Simulation summary

formula	space group	measured	method	result
Mo₃Pr₂O₁₂	C2/c	Mo3Pr2O12 (phase not stated): density 4.84 g/cm³	DFT-r2SCAN	crystal density 5.01 g/cm^3; E_hull (compound itself excluded from the hull) -36 meV/atom
HoKO₂	R3̄m	-	r2SCAN+rVV10	V/N 15.6 Å3/atom